DFT results

Ziman's formula (on r2SCAN's electron-phonon coupling, with PBEsol's spin-orbit correction) gives HfCd intermetallic (space group P4/nmm) a (1/ρ)(dρ/dT) of the phonon-limited resistivity at room temperature in r2SCAN with any SOC correction of 0.347 % per K.
Ziman's formula (on r2SCAN's electron-phonon coupling, with PBEsol's spin-orbit correction) predicts that Hf₂NbIn intermetallic (space group Cmcm) (spin-orbit: if heavy) has a (1/ρ)(dρ/dT) of the phonon-limited resistivity at room temperature in r2SCAN with any SOC correction of 0.352 % per K.
Ziman's formula (on r2SCAN's electron-phonon coupling, with PBEsol's spin-orbit correction) gives Ta4Ru (space group I4/m) a (1/ρ)(dρ/dT) of the phonon-limited resistivity at room temperature in r2SCAN with any SOC correction of 0.359 % per K.
Ziman's formula (on r2SCAN's electron-phonon coupling, with PBEsol's spin-orbit correction) gives Sc3TlB (space group Pm-3m) a (1/ρ)(dρ/dT) of the phonon-limited resistivity at room temperature in r2SCAN with any SOC correction of 0.395 % per K.
Ziman's formula (on r2SCAN's electron-phonon coupling, with PBEsol's spin-orbit correction) gives FeB-type HfSi a (1/ρ)(dρ/dT) of the phonon-limited resistivity at room temperature in r2SCAN with any SOC correction of 0.390 % per K.
Ziman's formula (on r2SCAN's electron-phonon coupling, with PBEsol's spin-orbit correction) gives AlHf₃N₂ (aluminum hafnium nitride) (space group P6₃/mmc) (spin-orbit: if heavy) a (1/ρ)(dρ/dT) of the phonon-limited resistivity at room temperature in r2SCAN with any SOC correction of 0.406 % per K.
Ziman's formula (on r2SCAN's electron-phonon coupling, with PBEsol's spin-orbit correction) predicts that TaBe₂B₂ (tantalum beryllium boride) (space group I4/mmm) has a (1/ρ)(dρ/dT) of the phonon-limited resistivity at room temperature in r2SCAN with any SOC correction of 0.481 % per K.
Ziman's formula (on r2SCAN's electron-phonon coupling, with PBEsol's spin-orbit correction) predicts that Rh₄Sn₃As (rhodium tin arsenide) (space group Pm) has a (1/ρ)(dρ/dT) of the phonon-limited resistivity at room temperature in r2SCAN with any SOC correction of 0.349 % per K.
Ziman's formula (on r2SCAN's electron-phonon coupling, with PBEsol's spin-orbit correction) predicts that TlSn₂Se₃ (thallium tin selenide) (space group P-3m1) (spin-orbit: if heavy) has a (1/ρ)(dρ/dT) of the phonon-limited resistivity at room temperature in r2SCAN with any SOC correction of 0.339 % per K.
Ziman's formula (on r2SCAN's electron-phonon coupling, with PBEsol's spin-orbit correction) gives NiAuBi₂ intermetallic (space group P-3m1) a (1/ρ)(dρ/dT) of the phonon-limited resistivity at room temperature in r2SCAN with any SOC correction of 0.342 % per K.
Ziman's formula (on r2SCAN's electron-phonon coupling, with PBEsol's spin-orbit correction) predicts that Hf₄GaGe (hafnium gallium germanide) (space group I422) has a (1/ρ)(dρ/dT) of the phonon-limited resistivity at room temperature in r2SCAN with any SOC correction of 0.354 % per K.
Ziman's formula (on r2SCAN's electron-phonon coupling, with PBEsol's spin-orbit correction) predicts that TiP-type HfAs (space group P6₃/mmc) has a (1/ρ)(dρ/dT) of the phonon-limited resistivity at room temperature in r2SCAN with any SOC correction of 0.354 % per K.
Ziman's formula (on r2SCAN's electron-phonon coupling, with PBEsol's spin-orbit correction) predicts that YTh₃ intermetallic (space group C2/m) has a (1/ρ)(dρ/dT) of the phonon-limited resistivity at room temperature in r2SCAN with any SOC correction of 0.341 % per K.
Ziman's formula (on r2SCAN's electron-phonon coupling, with PBEsol's spin-orbit correction) gives orthorhombic PtGe (spin-orbit: if heavy) a (1/ρ)(dρ/dT) of the phonon-limited resistivity at room temperature in r2SCAN with any SOC correction of 0.346 % per K.
Ziman's formula (on r2SCAN's electron-phonon coupling, with PBEsol's spin-orbit correction) predicts that SrLa₄Te₅ (strontium lanthanum telluride) (space group I4/m) (spin-orbit: if heavy) has a (1/ρ)(dρ/dT) of the phonon-limited resistivity at room temperature in r2SCAN with any SOC correction of 0.342 % per K.
Ziman's formula (on r2SCAN's electron-phonon coupling, with PBEsol's spin-orbit correction) gives TiW₇ intermetallic (space group R-3m) (spin-orbit: if heavy) a (1/ρ)(dρ/dT) of the phonon-limited resistivity at room temperature in r2SCAN with any SOC correction of 0.376 % per K.
Ziman's formula (on r2SCAN's electron-phonon coupling, with PBEsol's spin-orbit correction) predicts that Sc₆Bi₅Te (scandium bismuth telluride) (space group C2/m) has a (1/ρ)(dρ/dT) of the phonon-limited resistivity at room temperature in r2SCAN with any SOC correction of 0.363 % per K.
Ziman's formula (on r2SCAN's electron-phonon coupling, with PBEsol's spin-orbit correction) predicts that CuGa2Te4 (space group I-42m) has a (1/ρ)(dρ/dT) of the phonon-limited resistivity at room temperature in r2SCAN with any SOC correction of 0.344 % per K.
Ziman's formula (on r2SCAN's electron-phonon coupling, with PBEsol's spin-orbit correction) gives CeNi₂Al intermetallic (space group P6₃/mmc) a (1/ρ)(dρ/dT) of the phonon-limited resistivity at room temperature in r2SCAN with any SOC correction of 0.355 % per K.
Ziman's formula (on r2SCAN's electron-phonon coupling, with PBEsol's spin-orbit correction) gives Nb5Sb4 (space group I4/m) a (1/ρ)(dρ/dT) of the phonon-limited resistivity at room temperature in r2SCAN with any SOC correction of 0.363 % per K.
Ziman's formula (on r2SCAN's electron-phonon coupling, with PBEsol's spin-orbit correction) gives WRh₆Sn intermetallic (space group P4/mmm) a (1/ρ)(dρ/dT) of the phonon-limited resistivity at room temperature in r2SCAN with any SOC correction of 0.365 % per K.
Ziman's formula (on r2SCAN's electron-phonon coupling, with PBEsol's spin-orbit correction) predicts that HfBeSi (hafnium beryllium silicide) (space group P6₃/mmc) has a (1/ρ)(dρ/dT) of the phonon-limited resistivity at room temperature in r2SCAN with any SOC correction of 0.426 % per K.
Ziman's formula (on r2SCAN's electron-phonon coupling, with PBEsol's spin-orbit correction) gives TaMo₈ intermetallic (space group I4/mmm) (spin-orbit: if heavy) a (1/ρ)(dρ/dT) of the phonon-limited resistivity at room temperature in r2SCAN with any SOC correction of 0.380 % per K.
Ziman's formula (on r2SCAN's electron-phonon coupling, with PBEsol's spin-orbit correction) gives HfVSi (hafnium vanadium silicide) (space group P4/nmm) a (1/ρ)(dρ/dT) of the phonon-limited resistivity at room temperature in r2SCAN with any SOC correction of 0.402 % per K.